With r2SCAN, we obtain for an O atom (bonded to 2 In and 1 Ga at 1.84 to 2.20 Å) in amorphous InGaZnO4 (defect-free, quenched sample 5) (remark: such values missed their lab check; a learned potential made the glass) a ¹⁷O quadrupole coupling constant (C_Q) of 4.25 MHz and an asymmetry parameter of the nuclear quadrupole interaction of 0.88.